DFT results

- bare (10-10) surface of β-Si<sub>3</sub>N<sub>4</sub>, etch step HCl(g) → Cl (on 1 Si) + H (on 1 N) (HCl splitting its H-Cl bond, starting over Si and N), cell area 1.32 nm²: r2SCAN+rVV10 (remark: not checked against measurements; other bonds change too) energy of the same dissociation (from the separated reactants to its lowest product found, which may be bonded otherwise than in the equation) -4.29 eV
- a-Al<sub>2</sub>O<sub>3</sub> with F at an areal density of 7.2 × 10¹⁴ cm⁻², etch step HF(g) → F (on 1 Al) + H (on 1 O), with the surface's O-Al and O-Al parted (HF splitting its H-F bond, starting over Al and O), cell area 1.11 nm²: rev-vdW-DF2//r2SCAN+rVV10 (remark: not checked against measurements; one patch of a glass that a learned potential made; other bonds change too; the surface is metastable, as it has a lower form) energy of the same dissociation (from the separated reactants to its lowest product found, which may be bonded otherwise than in the equation) -1.85 eV